Calculated properties

- Al2In2PAs3 (space group Amm2): GGA-PBEsol B_0 67 GPa
- W4Re3 (space group I4mm): PET-OMat-S (machine-learned potential) elastic stiffness constant C44 137.6 GPa
- Li2TaNbO6 (11-20) surface (space group R-3), 7.8 Å thick film: HSE06@PBE electron affinity 3.5 eV
- half-Heusler NiMnSb (space group F-43m), neutral Mn-on-Ni antisite (MnNi), relative to the pure elements, supercell of 24 atoms: r²SCAN (remark: doubtful: it includes the strain energy of another functional's geometry) ΔE_f 2.3 eV
- IrPd2NiGe2 (space group P4/nmm), In-on-Pd substitution (InPd) (9-fold site), 25% In substitution: r²SCAN+SOC near-Fermi-level density of states (DOS, window half-width ≈ 0.4 eV) 0.320 states/eV per atom
- galena (PbS) (space group Fm-3m), (001) surface, 12.0 Å film: GGA-PBE mean nearest-neighbour (NN) spacing 2.757 Å, vertical distance between the film's topmost and bottommost nuclei 8.923 Å, shortest interatomic distance 2.750 Å
- BeCdSn2P4 (100) surface (space group I-4), 5.7 Å thick film: GGA-PBE ionization energy 4.6 eV
- L10 NiPd (110) surface, 9.4 Å thick film: GGA-PBEsol mean nearest-neighbour (NN) spacing 2.539 Å, vertical distance between the film's topmost and bottommost nuclei 7.613 Å, shortest interatomic distance 2.486 Å